At the r2SCAN meta-GGA level, tetragonal ScRhAu₂ (space group P4/mmm, no. 123) shows a shortest Au–Au bond length of 2.80 Å and a minimum Sc–Rh interatomic distance of 2.80 Å.

According to r2SCAN meta-GGA, orthorhombic CrCoRh₂ (space group Pmmm, no. 47) has a magnitude of the Co quadrupole coupling constant of 13.4 MHz, a highest ν_NQR(Co) of 2.85 MHz, a V_zz(Rh) of 2.66 ×10²¹ V/m² and an electric field gradient asymmetry η at the rhodium nucleus of 0.37.